HSE06-D3(BJ)//r²SCAN+rVV10 predicts that the reaction Zr* + 4 F* + 3 C2H6(g) → ZrF(C2H5)3(g) + 3 HF(g) at the added Zr atom (originally bonded to 6 F) on β-ZrF₄(100) with one added ZrF₄ unit (simulation cell with a 1.54 nm² cross-section parallel to the surface) (remark: r2SCAN+rVV10 missed its lab check on which materials etch) has an overall reaction energy per removed atom of 8.91 eV.
rev-vdW-DF2//r²SCAN+rVV10 predicts that the reaction Al* + 3 Hacnac(g) → Al vacancy holding 3 H + Al(acnac)3(g) (acnac = 4-iminopent-2-en-2-olate) at a top Al atom (originally bonded to 3 O) on bare amorphous Al2O3 (1.11 nm² cell) (remark: r2SCAN+rVV10 missed its lab check on which materials etch; one patch of a glass that a learned potential made) has an overall reaction energy per removed atom of -2.79 eV.
r²SCAN+rVV10 gives the etch reaction NiCl2(s) + 2 iPrOH(g) → Ni(OiPr)2(g) + 2 HCl(g) of NiCl₂ bulk [R-3m] an overall reaction energy per removed atom of 3.94 eV.
ωB97M-V//r²SCAN+rVV10 predicts that the reaction La* + 3 F* + Hhfac(g) → La vacancy + LaF2(hfac)(g) + HF(g) at a top La atom (originally bonded to 9 F) on LaF3(0001) (1.33 nm² cell) (remark: r2SCAN+rVV10 missed its lab check on which materials etch) has an overall reaction energy per removed atom of 5.89 eV.
RPBE//r²SCAN+rVV10 predicts that the reaction Ga* + 3 F* + CH4(g) → Ga vacancy + GaF2(CH3)(g) + HF(g) at a top Ga atom (originally bonded to 6 F) on GaF₃(011̄2) (6-fold coordinated site) (simulation cell with a 2.01 nm² cross-section parallel to the surface) (remark: r2SCAN+rVV10 missed its lab check on which materials etch) has an overall reaction energy per removed atom of 2.55 eV.
HSE06-D3(BJ)//r²SCAN+rVV10 predicts that the reaction Al* + 3 F* + SiCl4(g) → Al vacancy + AlF2Cl(g) + SiFCl3(g) at a top Al atom (originally bonded to 5 F) on 5-fold site of α-AlF₃(011̄2) (simulation cell with a 1.92 nm² cross-section parallel to the surface) (remark: r2SCAN+rVV10 missed its lab check on which materials etch) has an overall reaction energy per removed atom of 4.95 eV.
HSE06-D3(BJ)//r²SCAN+rVV10 gives the reaction In* + 3 F* + 3 Ga(NMe2)3(g) → In vacancy + In(NMe2)3(g) + 3 GaF(NMe2)2(g) at a top In atom (originally bonded to 3 O and 3 F) on F-covered bixbyite In₂O₃(111) with 3.4 F atoms per nm² (simulation cell with a 1.78 nm² cross-section parallel to the surface) (remark: r2SCAN+rVV10 missed its lab check on which materials etch) an overall reaction energy per removed atom of 5.73 eV.
ωB97M-V//r²SCAN+rVV10 predicts that the reaction Zn* + 2 F* + 2 NH3(g) → Zn vacancy + Zn(NH2)2(g) + 2 HF(g) at a top Zn atom (originally bonded to 4 F and 1 O) on fluorinated wurtzite ZnO(10-10), with 11.9 F per nm² (1.34 nm² cell) (remark: r2SCAN+rVV10 missed its lab check on which materials etch; the surface is metastable, as it has a lower form) has an overall reaction energy per removed atom of 3.73 eV.
HSE06-D3(BJ)//r²SCAN+rVV10 predicts that the reaction Hf* + 4 F* + 4 CH4(g) → Hf vacancy + Hf(CH3)4(g) + 4 HF(g) at a top Hf atom (originally bonded to 5 F and 1 O) on amorphous HfO₂ with 6.7 F/nm² (simulation cell with a 1.19 nm² cross-section parallel to the surface) (remark: r2SCAN+rVV10 missed its lab check on which materials etch; one patch of a glass that a learned potential made; the surface is metastable, as it has a lower form) has an overall reaction energy per removed atom of 13.33 eV.
ωB97M-V//r²SCAN+rVV10 gives the reaction Hf* + 4 F* + 3 Sn(acac)2(g) → Hf vacancy + HfF(acac)3(g) + 3 SnF(acac)(g) at a top Hf atom (originally bonded to 6 F) on non-crystalline HfF₄ (simulation cell with a 1.39 nm² cross-section parallel to the surface) (remark: r2SCAN+rVV10 missed its lab check on which materials etch; one site of one small amorphous model) an overall reaction energy per removed atom of 2.05 eV.
ωB97M-V//r²SCAN+rVV10 predicts that the reaction Hf* + 4 F* + 2 pyridine(g) → HfF4(py)2(g) (py = pyridine) at the added Hf atom (originally bonded to 6 F) on HfF₄(100) with one added HfF₄ unit (simulation cell with a 1.52 nm² cross-section parallel to the surface) (remark: not checked against measurements) has an overall reaction energy per removed atom of -0.12 eV.
r²SCAN+rVV10 predicts that the reaction Ti* + 4 F* + 2 Sn(acac)2(g) → Ti vacancy + TiF2(acac)2(g) + 2 SnF(acac)(g) at a top Ti atom (originally bonded to 4 O and 2 F) on anatase TiO₂(101) fluorinated to 10.3 F per nm² (simulation cell with a 1.16 nm² cross-section parallel to the surface) (remark: this method missed its lab check on which materials etch) has an overall reaction energy per removed atom of 3.05 eV.
rev-vdW-DF2//r²SCAN+rVV10 gives the reaction Zn* + 2 F* + 2 CH4(g) → Zn vacancy + Zn(CH3)2(g) + 2 HF(g) at a top Zn atom (originally bonded to 5 F) on ZnF2(110) (1.65 nm² cell) (remark: r2SCAN+rVV10 missed its lab check on which materials etch) an overall reaction energy per removed atom of 4.78 eV.
rev-vdW-DF2//r²SCAN+rVV10 predicts that the reaction Hf* + 4 F* + 3 Sn(acac)2(g) → Hf vacancy + HfF(acac)3(g) + 3 SnF(acac)(g) at a top Hf atom (originally bonded to already come out onto the surface, 6.3 Å from its site, and has 6 F) on fluorinated (1̄11) facet of m-HfO₂ carrying 18.3 F per square nanometre (on a reconstructed surface, cell area 1.31 nm²) (remark: r2SCAN+rVV10 missed its lab check on which materials etch; the surface has many rebuilt forms, and lower ones may exist; the surface is metastable, as it has a lower form) has an overall reaction energy per removed atom of 1.47 eV.
HSE06-D3(BJ)//r²SCAN+rVV10 gives the reaction Sc* + 3 F* + 2 HCl(g) → Sc vacancy + ScFCl2(g) + 2 HF(g) at a top Sc atom (originally bonded to 5 F) on ScF3(100) at its fivefold site (1.62 nm² cell) (remark: r2SCAN+rVV10 missed its lab check on which materials etch; the vacancy's form may be peculiar to r2SCAN+rVV10) an overall reaction energy per removed atom of 5.96 eV.
r²SCAN+rVV10 gives the reaction Sn* + 4 F* + 4 Hhfac(g) → Sn vacancy + Sn(hfac)4(g) + 4 HF(g) at a top Sn atom (originally bonded to 5 O and 1 F) on fluorinated (110) surface of rutile SnO₂ bearing 9.3 F atoms per nm² (simulation cell with a 1.29 nm² cross-section parallel to the surface) (remark: this method missed its lab check on which materials etch; sensitive to the slab's thickness; the last uptake includes an O atom's return to its site) an overall reaction energy per removed atom of 5.51 eV.
rev-vdW-DF2//r²SCAN+rVV10 gives the reaction Ga* + 3 F* + 3 H2(g) → Ga vacancy + GaH3(g) + 3 HF(g) at a top Ga atom (originally bonded to 3 F and 2 O) on F-terminated β-Ga₂O₃(010) (11.6 F/nm²) (simulation cell with a 1.37 nm² cross-section parallel to the surface) (remark: r2SCAN+rVV10 missed its lab check on which materials etch; the surface is metastable, as it has a lower form) an overall reaction energy per removed atom of 5.83 eV.
rev-vdW-DF2//r²SCAN+rVV10 gives the reaction La* + 3 Cl* + pyridine(g) → La vacancy + LaCl3(py)(g) (py = pyridine) at a top La atom (originally bonded to 8 Cl) on LaCl₃ surface with (101̄0) orientation (simulation cell with a 1.96 nm² cross-section parallel to the surface) (remark: not checked against measurements) an overall reaction energy per removed atom of 3.18 eV.
HSE06-D3(BJ)//r²SCAN+rVV10 predicts that the etch reaction InF3(s) + 3 C2H6(g) → In(C2H5)3(g) + 3 HF(g) of InF₃ bulk [R-3c] (remark: only r2SCAN+rVV10 has a lab check's verdict) has an overall reaction energy per removed atom of 5.86 eV.
r²SCAN+rVV10 predicts that the etch reaction MgCl2(s) + TMEDA(g) → MgCl2(TMEDA)(g) (TMEDA = tetramethylethylenediamine) of bulk MgCl2 [R-3m] has an overall reaction energy per removed atom of 0.30 eV.